Computed values

At the rev-vdW-DF2 level, the H adatom on I-precovered, Al-terminated Al3Ta(110) (6.5 I/nm²) (periodic surface cell of 1.4 square nanometres) (remark: the surface itself rearranges; the layer rearranges into a lower form than its reference) shows a shortest bond from adsorbate H to surface Ta of 1.84 Å and a shortest bond from adsorbate H to surface Al of 1.97 Å.